Calculated properties

Ba2CuAl7 in P-4m2 by OFR2 → heat of formation -0.26 eV atom⁻¹
Zn4MgSe2STe2 in Cm by DFT-HSE06 → heat of formation -0.87 eV atom⁻¹
Al5Nb in Amm2 by PET-OMAD-S (machine-learned potential) → heat of formation -0.13 eV atom⁻¹
RuTa5 in C2/m by DFT-HSE06 → heat of formation -0.29 eV atom⁻¹
CuLaO3 in R-3c by DFT-PBEsol → heat of formation -2.09 eV atom⁻¹
InGe in P4/mmm by TPSS → heat of formation 0.14 eV atom⁻¹
W3TiCN3 in Pmm2 by DFT-HSE06 → heat of formation -0.65 eV atom⁻¹
Sn2Zn2S3Se in Cm by SevenNet-l3i5 (machine-learned potential) (remark: doubtful: it relaxed to a cell whose proportions differ from the given one's by over 8%) → heat of formation -0.50 eV atom⁻¹
AgAuAl2O4 in P-6m2, 1 + 1 superlattice by SCAN+rVV10 → heat of formation -2.24 eV atom⁻¹
AlB4N5 in I-4m2 by LAK (remark: doubtful: it includes the strain energy of another functional's geometry) → heat of formation -1.14 eV atom⁻¹
Nb2TiC2 in Immm by SevenNet-0 (machine-learned potential) → heat of formation -0.64 eV atom⁻¹
Sn5SSe4 in C2/m by PET-MAD-S 1.6 (machine-learned potential) → heat of formation -0.42 eV atom⁻¹
In6Cd2Sr2O12Te in Fmm2 by DFT-r2SCAN → heat of formation -1.70 eV atom⁻¹
AuTa in P4/nmm, superlattice with 4/4 periodicity by DFT (LDA) → heat of formation -0.10 eV atom⁻¹
Ca3SrO4 in Pm-3m by OFR2 → heat of formation -2.95 eV atom⁻¹
Sc3Pd2Cu in P4/mmm by DFT-r2SCAN → heat of formation -0.72 eV atom⁻¹
Hf2SSe3 in P-3m1 by SOGGA11 (remark: doubtful: it includes the strain energy of another functional's geometry) → heat of formation -1.46 eV atom⁻¹
TaNbCuAl3 in R3m by LAK (remark: doubtful: it includes the strain energy of another functional's geometry) → heat of formation -0.49 eV atom⁻¹
BAl3N2P2 in P3m1 by r2SCAN+SOC → heat of formation -0.39 eV atom⁻¹
TlRbS2 in P-6m2 by RPA@r2SCAN → heat of formation -0.79 eV atom⁻¹
Ag3TiS4 in P-43m by DFT-r2SCAN → heat of formation -0.58 eV atom⁻¹
NaCsO2Cl in Cm by SOGGA → heat of formation -1.16 eV atom⁻¹
SnInSe3 in P-31m by rVV10 → heat of formation -0.34 eV atom⁻¹
Ca2NH in R-3m by DFT (LDA) → heat of formation -1.09 eV atom⁻¹